Computed values

- AlB₃N₃P (space group Pmm2), P = 4.5 GPa: GW (G0W0@PBEsol) computed electronic band gap 1.8 eV